According to r²SCAN, orthorhombic HgAsP (I212121) has a ΔH_f of 0.04 eV atom⁻¹.
At the r2SCAN+rVV10 level, monoclinic SnAsSe (C2/m) shows a ΔH_f of -0.21 eV atom⁻¹.
According to r²SCAN, triclinic Ga2Pd13 (P-1) has a ΔH_f of -0.26 eV atom⁻¹.
According to r²SCAN, MnP-type CoAs has a ΔH_f of -0.19 eV atom⁻¹. In the lab, it shows a formation enthalpy of -40.6 kJ/mol, or -0.21 eV/atom (298.15 K).